Calculated properties

1. B2LaRh2 (I4/mmm, No. 139): r²SCAN C11 290 GPa, C12 131 GPa, C13 63.7 GPa, C33 170 GPa, C44 54.4 GPa, C66 155 GPa
2. CrLi4O6Sb (C2, No. 5): r2SCAN+U C11 268 GPa, C12 71.7 GPa, C13 32.3 GPa, C22 268 GPa, C23 31.1 GPa, C33 203 GPa
3. BaLaPd8B2 (P6/mmm): r²SCAN C11 203 GPa, C12 99.7 GPa, C13 76.2 GPa, C33 216 GPa, C44 40.2 GPa
4. BaGa4 (I4/mmm, No. 139): r²SCAN C11 90.4 GPa, C12 29.7 GPa, C13 37.9 GPa, C33 95.1 GPa, C44 44.9 GPa, C66 43.4 GPa
5. GaSi3Sr2Zn4 (P-4m2, No. 115): r²SCAN C11 112 GPa, C13 39.8 GPa, C33 141 GPa, C44 31.1 GPa, C66 43.8 GPa
6. C20H36NiS8 (P-1, No. 2): r2SCAN+rVV10 C11 22.3 GPa, C12 14.6 GPa, C13 3.5 GPa, C22 16.8 GPa, C23 2.8 GPa, C33 18.6 GPa
7. AgLa5Ni2 (I4/mcm, No. 140): r²SCAN C11 48.9 GPa, C12 48.6 GPa, C13 36.2 GPa, C33 51.7 GPa, C44 7.6 GPa, C66 4.0 GPa
8. Cu2GaAlSe2S2 (C2): r²SCAN C46 -0.9 GPa
9. LiSm2OsO6 (P21/c): r²SCAN C11 209 GPa, C12 95.7 GPa, C13 87.5 GPa, C22 187 GPa, C23 108 GPa, C33 210 GPa
10. AsGe2Nb5 (I4/mcm, No. 140): r²SCAN C11 354 GPa, C12 107 GPa, C13 131 GPa, C33 301 GPa, C44 108 GPa, C66 102 GPa
11. Ni3Ti2Te3O16 (Cm): r2SCAN+U C46 4.8 GPa
12. CoO24P6Sn2Ti3 (P1, No. 1): r2SCAN+U C24 -3.9 GPa, C25 -3.2 GPa, C26 -0.3 GPa, C34 0.4 GPa, C35 0.1 GPa, C36 0.0 GPa
13. Ag3F7Ge (Cm, No. 8): r²SCAN C44 7.5 GPa, C55 17.3 GPa, C66 12.9 GPa, C15 8.5 GPa, C25 -9.2 GPa, C35 -7.9 GPa
14. Co3Ni6S8 (Imm2, No. 44): r²SCAN C11 160 GPa, C12 50.0 GPa, C13 69.3 GPa, C22 152 GPa, C23 75.1 GPa, C33 132 GPa
15. NiCoSe4 (C2/m): r2SCAN+rVV10 C46 -14.0 GPa
16. CdPtF6 (R-3): r²SCAN C11 47.3 GPa, C12 14.7 GPa, C13 30.6 GPa, C33 63.6 GPa, C44 30.6 GPa, C14 -12.8 GPa